DFT results

formula  symmetry  functional  energy of formation [eV/atom]
CsIF<sub>6</sub>  R-3  r2SCAN  -2.07